* TaNi3 [Pmmn], (100) surface, 6.4 Å film: PBEsol D(E) averaged from about 0.2 eV below to about 0.2 eV above EF 0.458 states/eV per atom
* tetragonal LiBeAs(100) surface [No. 129], slab thickness = 11.2 Å: PBE calculated E_gap 1.19 eV
* trigonal In₃GaSe₃S [No. 156], C at the Ga position (CGa), 1/4 substitution: LDA (remark: doubtful: the moment doesn't fit the electron count, so bands are partly filled on this k-mesh) calculated occupied-unoccupied gap 0.000 eV
* MgZn2S2Se [P3m1], (11-20) surface, 3.9 Å film: PBE0@PBE calculated direct band gap 4.622 eV
* RhCo [P-6m2], (11-20) surface, 8.0 Å film: PBE mean nearest-neighbor separation 2.485 angstrom, film thickness t from the outermost nuclear positions 6.649 angstrom, shortest interatomic contact 2.412 angstrom
* monoclinic Hf₃Zr₂S₁₀ [No. 12], atomically thin sheet, 2L: RPBE calculated E_gap 1.01 eV
* orthorhombic vanadium(III) oxybromide [No. 59], atomically thin sheet, number of layers: 1: PBE+D3(BJ) cleavage energy Ecl 0.29 J m-2
* C [Fd-3m], N substituting for C, 1 in 54: PBE substitution energy E_sub 4.54 eV
* trigonal SnSi₅(112̄0) surface [No. 156], 4.0 Å slab, dangling bonds saturated with H: PBE0 calculated E_gap 3.45 eV
* orthorhombic BaFe₂OS₂(100) surface [No. 59], slab thickness = 7.7 Å: PBEsol D(E) averaged from about 0.2 eV below to about 0.2 eV above EF 0.487 states/eV per atom, maximum site-projected spin moment 2.664 Bohr magnetons
* orthorhombic MnCoPdNi(110) surface [No. 25], slab thickness = 6.3 Å: PBE work function 4.52 eV
* Ti2N2ClBr [R3m], Se substituting for Cl, 1 in 4: LDA (remark: doubtful: it includes the strain energy of another functional's geometry) substitution energy E_sub 2.67 eV
* AuSn2 [Pbca], (100) surface, 6.9 Å film: r2SCAN D(E) averaged from about 0.2 eV below to about 0.2 eV above EF 0.378 states/eV per atom
* monoclinic Ga₅P₂AsSb₂ [No. 8], neutral As antisite on the Sb site (AsSb) (site 1 of 2), 30-atom supercell, referenced to the pure elements: PBE+D3 (remark: doubtful: it includes the strain energy of another functional's geometry) defect formation enthalpy ΔHf -0.58 eV
* cubic Be₂MnCo [No. 225], neutral Mn vacancy defect (VMn), 32-atom host supercell: PBEsol D(E) averaged from about 0.4 eV below to about 0.4 eV above EF 0.527 states/eV per atom, spin polarization around the Fermi energy -31.81 %, net spin magnetization integrated over the cell 21.65 Bohr magnetons, maximum site-projected spin moment 2.791 Bohr magnetons
* tetragonal GaAl₄P₅(100) surface [No. 82], slab thickness = 13.1 Å: SevenNet-0 (machine-learned potential) specific surface energy 1.33 J m-2